Computed values

We ran r²SCAN+rVV10 on a shorted capacitor of polar (Pca21) Hf0.5Zr0.5O2 (001) between Mo(110) electrodes (8 cation planes thick, ordered alloy, bcc Mo strained to fit the film, abrupt single-domain model, polarization counted from cubic fluorite, with Al in place of all the outermost cations and 1/2 O removed for each outermost cation at its top interface, polarized away from the top interface, planes counted from the interface that the polarization points away from) (remark: not checked against measurements) and found that its out-of-plane polar cation–anion displacement δ$_z$ in cation plane 2 is 0.22 angstrom, its out-of-plane polar cation–anion displacement δ$_z$ in cation plane 3 is 0.23 angstrom, its out-of-plane polar cation–anion displacement δ$_z$ in cation plane 4 is 0.23 angstrom, its out-of-plane polar cation–anion displacement δ$_z$ in cation plane 5 is 0.24 angstrom, its out-of-plane polar cation–anion displacement δ$_z$ in cation plane 6 is 0.24 angstrom and its out-of-plane polar cation–anion displacement δ$_z$ in cation plane 7 is 0.23 angstrom. When mode I cleavage on (11$\bar{2}$2) in NTa [P$\bar{6}$m2] (WC-type phase, cut through a 1.03 Å interlayer gap, Ta and N atoms in the outermost plane of each half) is calculated with r²SCAN+rVV10 on r²SCAN geometries (remark: not checked against measurements), the relaxed W$_{sep}$ (1×1 cell, total for the two surfaces) is 7.49 J/m², the rigid W$_{sep}$ (both faces together, unrelaxed) is 8.27 J/m² and the critical stress σ$_c$ for rigid cleavage, estimated at the r²SCAN peak-stress opening is 62.1 GPa. When W(NtBu)2(NMe2)2 adsorbed on Ru(0001), with a full layer of H in fcc hollows (not dissociated, surface concentration 0.63E14 cm-2) is calculated with r²SCAN+rVV10, the slab deformation energy is 0.00 eV, the energy cost of distorting the adsorbate from its free geometry to its adsorbed geometry is 0.02 eV, the interaction energy of adsorbate and substrate frozen in their adsorbed geometries is -1.02 eV and the nonlocal correlation contribution to the adsorption energy (dispersion) is -0.85 eV. We ran transition-state theory on rev-vdW-DF2//r²SCAN+rVV10 on the etch step NF3(g) → F (on 1 Ir) + NF2 (on 1 Ir) (NF3 breaking its N-F bond) on bare Ir(111) (1.02 nm² cell) (remark: not checked against measurements) and found that its log10 r (r in s⁻¹ per free site) from the gas phase at 1 Torr, 25 °C is 4.6, its log10 r (r in s⁻¹ per free site) from the gas phase at 1 Torr, 250 °C is 3.2 and its log10 r (r in s⁻¹ per free site) from the gas phase at 1 Torr, 600 °C is 2.7. When an intermediate of the gas-phase ligand exchange Rh(C2H4)2Cp + Al(CH3)3 → Rh(C2H4)2(CH3) + Al(CH3)2Cp (on the singlet surface, new bonds made with the old ones still present) is calculated with ωB97X-D3(BJ), the Al–C separation for the bond created by the reaction is 2.16 angstrom and the Al-C MBO (bond formed on reaction) is 0.73. When the band of the Hf-O stretch of OH bonded to Hf (mixed with the torsion of OH bonded to Hf; 3 modes per cell) on hydroxylated monoclinic HfO2(-111), with 2.3 terminal OH and 2.3 bridging OH per nm² (1.3 nm² cell) is calculated with r²SCAN+rVV10 (remark: not checked against measurements), the I$_{IR}$ per cell (E ⊥ surface) is 160 km/mol. When the initial uptake of tricarbonyl(1,3-cyclohexadiene)ruthenium after the inhibitor (dimethylamino)trimethylsilane (100 Pa; a layer with a one-molecule gap in each cell wherever it stays, which leaves SiOCH with none) on clean Cu(111) vs. SiOCH modelled as methylated a-SiO$_2$ with 2.8 Si-CH$_3$/nm² and 1.4 OH/nm² (partial pressure of the precursor: 10 Pa) is calculated with transition-state theory on optB88-vdW//r²SCAN+rVV10 (no better than guessing on published processes) (remark: r2SCAN+rVV10 missed its lab check on sticking probabilities; first steps on ideal surfaces, not a film's selectivity; one patch of a glass that a learned potential made; the limits are for a further step that takes 1 s or no time; the slab may have a lower form; this approach missed its lab check on selectivity), the lower bound on log10 of the ratio of uptake rates, Cu(111) to SiOCH, at 150 °C is 9.5, the lower bound on log10 of the ratio of uptake rates, Cu(111) to SiOCH, at 250 °C is 5.8, the lower bound on log10 of the ratio of uptake rates, Cu(111) to SiOCH, at 350 °C is 3.2, the log10(uptake rate on Cu(111) / uptake rate on SiOCH) at 150 °C, upper limit is 13.3, the log10(uptake rate on Cu(111) / uptake rate on SiOCH) at 250 °C, upper limit is 12.6 and the log10(uptake rate on Cu(111) / uptake rate on SiOCH) at 350 °C, upper limit is 11.4. When an O atom (bonded to 2 Ga and 1 Zn; 3.11 Å from the defect) at interstitial H (charge +1; as a hydroxyl; nearest metals Ga at 2.4 Å, In at 2.6 Å, Zn at 2.8 Å, Ga at 3.2 Å and Zn at 3.3 Å) in underdense amorphous InGaZnO$_4$ of density 4.75 g/cm³ is calculated with LAK on r²SCAN geometries (remark: such values missed their lab check; a learned potential made the glass), the ¹⁷O quadrupole coupling C_Q (eQV_zz/h) is 3.71 MHz.